First-principles data

- silicon-I, gallium–vacancy pair, charge 0, spin 1/2, about Cs symmetry, nucleus: Si with 3 Si at 2.34 to 2.35 Å, with the most spin: PBEsol on HSE06 geometries net spin on the atom (in its Voronoi cell) 0.378 electrons